Computed values

| Crystal | Symmetry | System | Theory | Result |
|---|---|---|---|---|
| TaW3B4 | Pmm2 | - | r2SCAN | ħω_p (intraband, unscreened) 6.37 eV; minimum unscreened ħω_p over polarizations 5.91 eV; LSPR quality factor −ε′/ε″ (λ = 633 nm) 0.40; fraction of incident sunlight absorbed by an opaque specimen 35 %; VLT (10 nm film) 26 %; width of the hyperbolic region 0.00 eV |
| TlCaO$_{2}$Br | P2$_{1}$/m, #11 | - | r2SCAN | average Bader volume of Tl 20.4 Å³; average Bader volume of Ca 13.2 Å³; average Bader volume of Br 41.7 Å³; average Bader volume of O 16.4 Å³ |
| NaLiPu$_{2}$S$_{4}$ | Cmcm, #63 | - | r2SCAN | calculated electronic band gap 0.86 eV |
| RbCoTiSe3 | P21/m | - | r2SCAN | Weiss constant θ -244 K |
| CsV(SO$_{4}$)$_{2}$ | P$\bar{3}$, #147 | - | r²SCAN+U | spin splitting between the valence band edges 1.56 eV; energy separation between the spin-up and spin-down conduction band minima 1.29 eV |
| Ca$_{4}$BiSbS | I4mm, #107 | - | r²SCAN+rVV10 | Sb 5p electron count per atom (filled states) 4.9; occupied Sb 5p band centre relative to the VBM -1.51 eV; S 3p electron count per atom (filled states) 5.4; occupied S 3p band centre relative to the VBM -4.31 eV |
| Y$_{2}$Rh$_{5}$B$_{4}$ | Fmmm, #69 | - | r2SCAN | N(E$_{F}$) 0.34 per eV per atom |
| AgNb$_{14}$O$_{36}$ | Immm, #71 | - | r2SCAN | nearest-neighbour Nb–O distance 1.76 Å; nearest-neighbour Ag–O distance 2.40 Å |
| Ta$_{3}$TeI$_{4}$Br$_{3}$ | P3m1, #156 | - | r²SCAN+rVV10 | nearest-neighbour Ta–Br distance 2.57 Å; nearest-neighbour Ta–Te distance 2.70 Å; nearest-neighbour Ta–I distance 2.88 Å |
| Ni$_{8}$PtAs$_{2}$ | Cm, #8 | - | r2SCAN | plasma energy ħω_p 2.50 eV; √⟨v_F²⟩ 1.89 ×10⁵ m/s; figure of merit ρ$_{0λ}$ 16.0 ×10⁻¹⁶ Ω m²; smallest principal plasma frequency 1.97 eV; largest principal plasma frequency 3.18 eV; resistivity scaling figure of merit ρλ for the best axis 10.3 ×10⁻¹⁶ Ω m² |
| CaLaNi$_{4}$ | F$\bar{4}$3m, #216 | - | r2SCAN | stiffness coefficient c$_{11}$ 140 GPa; stiffness coefficient c$_{12}$ 86.4 GPa; stiffness coefficient c$_{44}$ 42.1 GPa |
| Y2TaRuSi2 | P-4m2 | 99Ru Mössbauer spectrum | r2SCAN | isomer shift (IS) at the Ru site relative to Ru metal -0.24 mm/s; e²qQ for Ru 0.46 mm/s; EFG V$_{zz}$ (Ru) 5.88 ×10²¹ V/m²; Ru quadrupolar asymmetry parameter η$_{Q}$ 0.00 |